compound; space group; system; functional; result
D024 Pt₃Ti; -; Si replacing Pt (site 2 of 2), 1 in 24; r2SCAN; N(E) within ~0.4 eV of E_F 0.575 states/eV per atom
CoPt2; Cmcm; (001) surface, 5.7 Å film; PBEsol; "N(E) within ~0.2 eV of E_F 1.374 states/eV per atom; spin polarisation in the vicinity of the Fermi level -44.69 %; max. atomic spin moment m_s 2.076 μB"